Simulation summary

According to PBEsol, the rock salt strontium sulphide(001) surface (8.9 Å slab) has an electron affinity of 2.17 eV.

According to PW91, a sheet of MoSSe (remark: doubtful) has an electron affinity of 3.61 eV.

At the r2SCAN level, the tetragonal BSbO4(110) surface in I41/amd (6.7 Å slab) shows an electron affinity of 6.36 eV.

At the PBE level, the (110) surface of antifluorite Na2Se in Fm-3m (9.7 Å film) shows an electron affinity of 2.59 eV.

At the PW91 level, the (111) surface of cubic calcium dichloride (CaCl2) in Fm-3m (15.3 Å slab) shows an electron affinity of 2.36 eV.

At the PBE+D4 level, the (100) surface of Cd3F2Br4 in I4/mmm (12.2 Å film) shows an electron affinity of 5.28 eV.

In the lab, InN (P63mc) shows an electron affinity of 5.8 eV. At the PBE level, the (10-10) surface of wurtzite InN in P63mc (6.1 Å film) shows an electron affinity of 4.29 eV.

In experiments on GaP (F-43m), the electron affinity is 4 eV (300 K). At the PBEsol level, the 2H-gallium(III) phosphide(11-20) surface (5.7 Å slab) shows an electron affinity of 4.65 eV.

At the PBEsol level, an ultrathin sheet of Bi2Sb2TeSe5 shows an electron affinity of 5.01 eV.

According to PBEsol, the neutral Te vacancy (next to 3 Bi and 3 Sn) in a sheet of SnBiSbTe4 (28-atom simulation cell) (remark: doubtful) has an electron affinity of 4.35 eV.

At the HSE06@PBE level, the tetragonal GaAl2SbAs2(100) surface in I-4m2 (8.4 Å slab) shows an electron affinity of 3.78 eV.

According to HSE06@PBE, the low-cristobalite gallium orthophosphate(110) surface (4.8 Å slab) has an electron affinity of 3.24 eV.